Calculated properties

- Ir1 W1, slab model of the (110) surface, about 8 Å thick ({100} on the underlying cubic axes), with Co for the outermost Ir: PBEsol calculated energy gap 0.00 eV
- F6 Fr1 Os1 (R-3), neutral Li interstitial defect, 24-atom cell, from the pure elements: r2SCAN (remark: doubtful: it includes the strain energy of another functional's geometry) defect formation enthalpy ΔHf -2.86 eV
- Ag3 Pd2 Pt1 (P-3m1), neutral Ag vacancy, 36-atom cell, from the pure elements: HSE06 (remark: doubtful: it includes the strain energy of another functional's geometry) defect formation enthalpy ΔHf 1.34 eV
- Al4 As5 In3 P2 (Cm), neutral Al vacancy (site 1 of 4), 42-atom cell: r2SCAN average nearest-neighbor outward relaxation at the defect site -0.125 Å, maximum host-atom displacement Δr_max 0.283 Å
- ordered BeHg4Se3Te0.5S1.5 (C2): PBEsol mean atomic volume 25.7 Å³/atom
- Al8 Cu3 Ir2 Ni3 (P4mm), neutral Ir vacancy (8-fold site), 32-atom cell, from the pure elements: r2SCAN+SOC defect formation enthalpy ΔHf 1.97 eV
- Al3 La2 Pt4 Sc1 (C222), Ge atom occupying an Al lattice site (4-fold site), 1 in 9: PBEsol unit-cell parameter a 6.069 Å, unit cell dimension b 6.079 Å, c lattice constant 10.69 Å, ⟨dNN⟩ (dopant site, 4-fold coordination) 2.679 Å, change in average atomic volume -0.299 %
- Mg2 O3 Zn1 (P2/m): optPBE-vdW formation energy from the elements -2.49 eV/atom
- Cu1 S7 Sn1 Y3 (P6_3): PBEsol calculated largest Eg near the Fermi energy 1.529 eV, calculated electronic gap between occupied and empty levels 1.529 eV
- ordered Cd0.8Hg0.2S0.8Se0.2 (Cm): HSE06 mean atomic volume 26.2 Å³/atom
- Au2 Ba1 Ga1 Ge1 (I-4m2): LAK DOS within ~0.4 eV of EF 0.428 states/eV per atom
- Cs2Li2CdHgSe4 (C222): PBEsol formation energy from the elements -0.99 eV/atom
- Pb3Sn2S4Se (I4mm), (110) surface, 11.7 Å film: LDA (remark: doubtful: it includes the strain energy of another functional's geometry) surface energy σ 0.28 J/m²
- Au4 In2 Pd1 (Cmmm), neutral Pd-on-In antisite, 28-atom cell, from the pure elements: r2SCAN+SOC (remark: doubtful: it includes the strain energy of another functional's geometry) defect formation enthalpy ΔHf 0.71 eV
- ordered Hf0.5Zr2.5C2(1 0 0) surface (C2/m), 20.8 Å film: MACE-MPA-0 (machine-learned potential) surface energy σ 1.58 J/m²
- Al1 Nb1 O4 (I4_1md): PBEsol single-crystal elastic constant C13 152.3 GPa, single-crystal elastic constant C33 451.8 GPa, single-crystal elastic constant C44 109.5 GPa, Poisson's ratio (Voigt–Reuss–Hill average) 0.287, longitudinal wave velocity of the polycrystalline aggregate 8.600 km s⁻¹, transverse elastic wave velocity in the polycrystal 4.702 km s⁻¹
- Be1 Mg1 Te3 Zn1(11-20) surface (P3m1), 10.6 Å film: HISS+SOC ionisation energy 5.94 eV
- BiTeO4 (Cc), neutral O vacancy (site 3 of 8), 24-atom cell: HSE06 calculated largest Eg near the Fermi energy 3.153 eV, calculated electronic gap between occupied and empty levels 3.153 eV
- Ca2 Cu1 Ge3 Zn4 (C222), As atom occupying a Ge lattice site (4-fold site), 1 in 9: r2SCAN DOS within ~0.4 eV of EF 0.249 states/eV per atom
- In1 Se1 (P-1): r2SCAN+D3(BJ) calculated energy gap 1.34 eV [measured: In1 Se1 (phase not stated): band gap 1.2 eV (approximate)]
- Ga7AlAs8 (Cm), neutral As vacancy (site 8 of 8), 48-atom cell: PBE0 (remark: doubtful) net spin magnetisation per cell 0.500 μB, maximum local spin moment 0.072 μB
- A15 Nb3Al, Ga atom occupying an Al lattice site, 12.5% Ga: optB88-vdW (remark: doubtful: the cells may differ in a second way, such as a distortion that only some of them made, so their differences needn't come from the stated change) DOS within ~0.4 eV of EF 1.244 states/eV per atom
- Co1 Ga1 Ge1(1 0 0) surface (P4/nmm), 9.8 Å film: PBEsol DOS within ~0.2 eV of EF 0.508 states/eV per atom, maximum local spin moment 0.000 μB
- Zr2CrN3 (Immm), (010) surface, 6.7 Å film: r2SCAN calculated energy gap 0.00 eV